Calculated properties

## Zr8N3O2 in C2/m, (110) surface, 11.0 Å film
HISS results
E_vac − E_F: 3.01 eV

## ZrSnS4 in C2/c
rev-vdW-DF2 results
formation enthalpy: -1.05 eV/atom

## Sb2Se3, Bi_Se center (site 1 of 2) in a sheet, 1 of 18 replaced
HSE06 results
calculated largest energy gap near the Fermi level: 0.676 eV
calculated HOMO-LUMO gap: 0.000 eV

## monoclinic TeSe2O6 in P2_1/c
r2SCAN results
lowest photon energy hν with α ≥ 10 μm⁻¹: 2.758 eV
R(589 nm): 18.82 %
refractive index n (λ = 589 nm): 2.532
extinction coefficient k at 589 nm: 0.000
refractive index n (λ = 193 nm): 1.980
extinction coefficient k at 193 nm: 1.064

## monoclinic Sn2Pb3S3Se2 in Cm
r2SCAN results
lattice parameter a: 7.338 Å
unit-cell edge length b: 4.237 Å
c-axis lattice parameter: 17.48 Å

## zinc-blende AlP in F-43m, Te substituting for Al, 3.7% Te
SCAN results
remark: doubtful
total spin magnetic moment of the cell: 0.247 μ_B
largest on-site spin moment: 0.037 μ_B

## Sb2Te3 in Fdd2, (110) surface, 9.5 Å film
LDA results
conduction band minimum below the vacuum level: 4.23 eV

## monoclinic Zr4GeP2 in P2_1/m, neutral H_i center, 28-site supercell, all Δμ = 0 relative to the elemental phases
PET-OMAD-S (machine-learned potential) results
formation energy E_f: -1.01 eV